Compound & Symmetry & Case & Method & Theoretical bandgap [eV] & expt. \\
\hline
MoRe & Cmm2, orthorhombic & at 6 GPa & DFT-PBEsol & 0.00 & MoRe (phase not stated) at ambient pressure: band gap = 0 eV (a metal, no gap) \\